monoclinic Tb5As2O10Cl (C2/m) by r²SCAN => first-neighbor distance r(As–O) 1.76 Å, first-neighbor distance r(Tb–O) 2.21 Å, first-neighbor distance r(As–Cl) 3.09 Å
triclinic C15H11Cl2N3O2S (P-1) by r2SCAN+rVV10 => first-neighbor distance r(C–Cl) 1.73 Å